Computed values

Al3Ga2P5 (Cm), uniaxial strain ∥ [100]: +0.75% by GFN1-xTB (tight binding) -> cell volume per atom 21.9 Å³/atom